Calculated properties

La2NiHgO6 in R-3
functional: CHGNet 0.3.0 (machine-learned potential)
elastic constant C11: 114.0 GPa
elastic constant C12: 147.1 GPa
elastic constant C13: 75.73 GPa
elastic constant C33: 148.7 GPa
elastic constant C44: -9.14 GPa

VTaMnGe in F-43m
functional: MACE-MPA-0 (machine-learned potential)
elastic constant C11: 152.1 GPa
elastic constant C12: 152.1 GPa
elastic constant C44: 20.62 GPa

Ni3Si in Fm-3m
functional: r2SCAN
remark: doubtful: the cell is unstable against strain in DFT
elastic constant C11: 220.5 GPa
elastic constant C12: 240.8 GPa
elastic constant C44: 129.5 GPa

InBN2 in #160
functional: PBEsol
remark: doubtful: the cell is unstable against strain in DFT
elastic constant C11: -88.03 GPa
elastic constant C12: 448.7 GPa
elastic constant C13: 113.4 GPa
elastic constant C33: 543.3 GPa
elastic constant C44: 55.74 GPa

CuCN2 in #194
functional: PET-OMat-S (machine-learned potential)
elastic constant C11: 61.60 GPa
elastic constant C12: 134.0 GPa
elastic constant C13: 80.95 GPa
elastic constant C33: 336.8 GPa
elastic constant C44: 12.17 GPa

AlInIr4Mn2 in #123
functional: PBEsol
elastic constant C11: 384.0 GPa
elastic constant C12: 106.7 GPa
elastic constant C13: 215.0 GPa
elastic constant C33: 273.9 GPa
elastic constant C44: 144.9 GPa
Poisson's ratio (Hill average): 0.338

Ba4N2S in Fd-3m
functional: PBEsol
remark: doubtful: the cell is unstable against strain in DFT
elastic constant C11: 36.38 GPa
elastic constant C12: 44.32 GPa
elastic constant C44: 14.64 GPa

Au2MgBaAs2 in #164
functional: PET-OMat-S (machine-learned potential)
elastic constant C11: 141.6 GPa
elastic constant C12: 66.84 GPa
elastic constant C13: 30.79 GPa
elastic constant C33: 63.96 GPa
elastic constant C44: -13.02 GPa